Simulation summary

compound	space group	method	cell volume per atom [Å³ per atom]
BaSi(PO4)2	R-3m	DFT-r2SCAN	12.9
monoclinic PuBa2SbO6	C2/m, monoclinic	r2SCAN+U	15.8
trigonal RhCdTlCl6	P312, trigonal	r2SCAN+rVV10	27.5
monoclinic Sc6TeSe5	C2/m, monoclinic	DFT-r2SCAN	21.2
monoclinic UPbK2Cl8	P2/m, monoclinic	r2SCAN+U	34.5
Cs3Ag2NpBr9	P-3m1	r2SCAN+U	36.2
rhombohedral Zn9LaCa2	R-3m, rhombohedral	DFT-r2SCAN	18.7
tetragonal In12MgSr3	P4/mmm, tetragonal	DFT-r2SCAN	27.6
monoclinic Bi3CmS6	P21/m, monoclinic	r2SCAN+rVV10	25.4
orthorhombic Ga2NiFe6	Immm, orthorhombic	DFT-r2SCAN	12.1
MgPt9Ga2	P4/mmm	DFT-r2SCAN	15.0
tetragonal SnNi7Sb2	I4/mmm, tetragonal	DFT-r2SCAN	14.4